According to MACE-MPA-0 (machine-learned potential), ZrTa4C3 (P63/mmc) has an elastic modulus C44 of 35.44 GPa and a Poisson's ratio (Hill) of 0.377.

According to r2SCAN, a substitutional Sn impurity at the Ge site (site 2 of 3) in Ge3Zr2TiO9 (#143) (1 out of 9) has a calculated largest spacing between adjacent energy levels near the Fermi level of 2.725 eV and a calculated electronic gap between occupied and empty levels of 2.725 eV.

According to PBEsol, the Al2Ru3Ti (11-20) surface (#164) (thickness t = 8.5 Å) has an electronic DOS in a window of about ±0.2 eV centered on the Fermi energy of 0.743 states/eV per atom.

At the rMS-RPBEl level, a neutral vacant Se site (site 2 of 3) in La8P3Se5 (#166) (32-atom supercell, referenced to the pure elements) (remark: doubtful: it includes the strain energy of another functional's geometry) shows a ΔEf of 4.54 eV.